DFT results

Formula  Space group  Case  Functional  Remark  Energy relative to the Fmm2 order [meV/atom]
Ag2 Cd1 Se2 Si1 Te2  Cm, No. 8  -  hybrid DFT (HSE06)  -  -3.473
Cd1 Cu2 Ge1 S2 Te2  C2, No. 5  -  DFT-PBEsol  -  13.58
Cd1 Cu2 S2 Se2 Sn1  C2, No. 5  -  hybrid DFT (HSE06)  -  0.966
Cu2HgSiSe2Te2  Aem2  -  DFT-PBEsol  -  24.69
Ag2 Ge1 Hg1 S2 Te2  C2, No. 5  -  DFT (r2SCAN)  -  -7.599
Co4 Cr3 Fe1  Pmm2, No. 25  -  PET-OMat-S (machine-learned potential)  -  -3.942
Ge1 Si3 Te4 Ti2 Zr2  Pm, No. 6  -  HSEsol  doubtful: it includes the strain energy of another functional's geometry  5.594
Hg1 Li2 S2 Se2 Si1  C2, No. 5  -  DFT (r2SCAN)  -  2.038
Al2 Ge1 P4 Sn1  Amm2, No. 38  Amm2 ordering, 0% unlike pairs  hybrid DFT (HSE06)  doubtful: it includes the strain energy of another functional's geometry  3.309
Cd2 Se1 Te3 Zn2  Pmm2, No. 25  -  hybrid DFT (HSE06)  -  2.572
Cu2HgSnS2Se2  P1  -  DFT (r2SCAN)  -  10.20
Br1 Cl1 I2 N4 Zr4  C2, No. 5  -  rev-vdW-DF2  -  -7.570
Al1 In3 P2 Sb2  Amm2, No. 38  -  DFT (r2SCAN)  -  3.186
Ag2 Si1 Sn1 Te4  C2, No. 5  -  DFT-PBEsol  -  54.83
Al1 In3 Mo2 Sc1  Cmmm, No. 65  Cmmm ordering, 25% unlike pairs  PET-OMat-S (machine-learned potential)  -  -12.54
Na4C4P3N  Pmm2  -  DFT (LDA)  doubtful: it includes the strain energy of another functional's geometry  -20.48
Ag2 Hg1 S2 Se2 Sn1  C2, No. 5  -  DFT-PBEsol  -  -0.073
Ir2Pd2CoNi3Si4  Pmm2  -  hybrid DFT (HSE06)  doubtful: it includes the strain energy of another functional's geometry  5.538
Ag1 Al1 Au1  Cmmm, No. 65  -  RPA@r2SCAN  -  25.78
Cs2RbTaS2Se2  Cmm2  -  hybrid DFT (HSE06)  -  -7.928
Ag2 Ge1 Hg1 Se2 Te2  C2, No. 5  -  DFT (LDA)  doubtful: it includes the strain energy of another functional's geometry  -6.301
Ag3 Se4 Zr1  Pc, No. 7  -  DFT (r2SCAN)  doubtful: it includes the strain energy of another functional's geometry  22.26
Ga2 In2 S1 Te3  Cmmm, No. 65  -  hybrid DFT (HSE06)  doubtful: it includes the strain energy of another functional's geometry  1.099
Pb2 S3 Se1  Pma2, No. 28  -  DFT (r2SCAN)  -  -0.481
Ag2HgSiSe2Te2  Pm  -  DFT-PBEsol  -  -0.424
Ag2ZnSiS2Te2  C2  -  hybrid DFT (HSE06)  -  -7.265
Cu2ZnTiS2Se2  C2  -  PET-OMat-S (machine-learned potential)  -  0.826
Ag2 Ga1 Sb1 Te4  Ama2, No. 40  -  hybrid DFT (HSE06)  doubtful: it includes the strain energy of another functional's geometry  28.11
Ag2 Cd1 Se2 Sn1 Te2  Ama2, No. 40  -  OFR2  doubtful: it includes the strain energy of another functional's geometry  68.16
Li2HgSnS2Te2  Ama2  -  DFT (LDA)  doubtful: it includes the strain energy of another functional's geometry  80.48
Mg2Pt4AlGa3  Pmm2  -  PET-OMAD-S (machine-learned potential)  -  0.706